DFT results

GW (G0W0@PBE) predicts that CuAu-ordered GaAlN2 [P-4m2] (-1.5% biaxial strain in the (110) plane) has a computed band gap of 3.9 eV.